ordered InTe0.25Se0.5S0.25 (#6) by EV93 (remark: doubtful) → mean high-frequency relative permittivity 6.955, long-wavelength refractive index n∞ averaged over polarisation directions 2.637